First-principles data

r²SCAN+rVV10 predicts that a surface O atom (bonded to 2 Ti, and to Mo of the adsorbate; 0.3 Å above the adsorbate-free surface's top heavy atom) beside reacted MoOCl4 (split into Cl3MoO (on O and Ti) and Cl (on Ti)) on clean anatase TiO2(101) surface (adsorbed at an areal density of 0.86/nm²) (remark: other products may be lower) has a shortest O-Ti bond distance of 2.16 Å, an O-Ti bond length (max) of 2.41 Å and an oxygen–molybdenum bond distance to the adsorbate of 1.78 Å.

r²SCAN+rVV10 gives a surface O atom (bonded to 3 Ti; 0.1 Å below the adsorbate-free surface's top heavy atom) beside reacted NH2 (turned into NH3 (with H from the slab, with no bond to the surface)) on O/TiN(111) (1 ML in bulk-continuation N sites, 1/3 of the O present as OH) (adsorbed at an areal density of 1.08/nm²) (remark: an idealized termination; other products may be lower) a shortest O-Ti bond distance of 1.96 Å and an O-Ti bond length (max) of 1.97 Å.